HSE predicts that β-hafnium molybdate in C2/c has a theoretical least direct gap of 4.55 eV, a density of 5.79 g/cm³ and an energy above competing phases of 44 meV/atom.

HSE gives N$_{4}$Na$_{2}$SrTh$_{2}$ in R$\bar{3}$m a theoretical least direct gap of 2.50 eV and a theoretical band gap with spin-orbit coupling of 2.19 eV.

HSE gives HgP$_{2}$ in P6$_{3}$/mmc a theoretical least direct gap of 0.43 eV and a theoretical band gap with spin-orbit coupling of 0.27 eV.

HSE predicts that ThTeS in P4/nmm has a theoretical least direct gap of 0.86 eV and a theoretical band gap with spin-orbit coupling of 0.50 eV.

r²SCANh gives calcite-type indium(III) borate in R$\bar{3}$c a theoretical least direct gap of 5.06 eV, a density of 5.54 g/cm³ and an energy above competing phases of -96 meV/atom.

HSE predicts that GaScSr₂Se₅ in #36 has a theoretical least direct gap of 2.24 eV and a density of 4.84 g/cm³.

HSE gives AlBe$_{2}$Cu$_{3}$Hg$_{2}$In$_{2}$Te$_{10}$ in C2 a theoretical least direct gap of 1.50 eV, a theoretical band gap with spin-orbit coupling of 1.25 eV, a density of 6.15 g/cm³ and an energy above competing phases of 13 meV/atom.

r²SCAN gives Mg11Ga18S36 in P1 a theoretical least direct gap of 3.12 eV and a theoretical band gap with spin-orbit coupling of 3.10 eV.

r²SCAN+rVV10 predicts that TlYTe2 in R-3m has a theoretical least direct gap of 1.55 eV.

HSE gives Ag2AlBO4 in I-4 a theoretical least direct gap of 2.87 eV and a theoretical band gap with spin-orbit coupling of 2.44 eV.

HSE gives Bi$_{2}$Sr$_{9}$Te$_{6}$ in P$\bar{3}$1m a theoretical least direct gap of 1.34 eV and a theoretical band gap with spin-orbit coupling of 0.64 eV.

GGA-PBEsol gives HgSe (mercury(II) selenide) in C2/c a theoretical least direct gap of 0.18 eV. As measured, HgSe (F-43m) has a band gap of 0.0 eV (zero-gap material).

HSE gives Be$_{4}$Se$_{3}$Te in R3m a theoretical least direct gap of 3.59 eV and a theoretical band gap with spin-orbit coupling of 2.00 eV.

HSE gives Ir$_{2}$S$_{3}$Si$_{3}$ in R$\bar{3}$ a theoretical least direct gap of 2.14 eV.

HSE predicts that BrCl$_{2}$In in C2/m has a theoretical least direct gap of 4.46 eV and a theoretical band gap with spin-orbit coupling of 4.15 eV.

HSE predicts that GaPSZn in Pmn2$_{1}$ has a theoretical least direct gap of 2.60 eV and a theoretical band gap with spin-orbit coupling of 2.60 eV.

HSE gives Nd$_{4}$O$_{7}$S$_{3}$Si$_{2}$ in I4$_{1}$/amd (remark: 4f levels left out) a theoretical least direct gap of 3.61 eV.

HSE predicts that Al$_{2}$O$_{5}$Sr$_{2}$ in Ima2 has a theoretical least direct gap of 4.57 eV.

HSE predicts that N$_{3}$WY in Pnma has a theoretical least direct gap of 3.20 eV.

r²SCAN+rVV10 predicts that CsCuS$_{3}$Si in P2$_{1}$ has a theoretical least direct gap of 2.62 eV.

HSE predicts that Ca(HSO4)2 in P-1 has a theoretical least direct gap of 7.89 eV.

HSE gives As$_{2}$Ga$_{4}$S$_{3}$ in Cmc2$_{1}$ a theoretical least direct gap of 2.76 eV and a theoretical band gap with spin-orbit coupling of 2.70 eV.

HSE gives Ba$_{2}$Br$_{2}$CsH$_{5}$Na$_{2}$ in I4/mmm a theoretical least direct gap of 4.36 eV.

HSE gives BaN$_{8}$Si$_{5}$Sn in Pmn2$_{1}$ a theoretical least direct gap of 3.65 eV, a theoretical band gap with spin-orbit coupling of 3.29 eV, a density of 4.53 g/cm³ and an energy above competing phases of 52 meV/atom.